Computed values

Within r2SCAN, the (0001) surface of PbMgF6 [R-3] is found to have an ionization potential of 10.2 eV.
The (100) facet of tetragonal LaO4V was studied in r2SCAN, where its ionization potential equals 7.2 eV.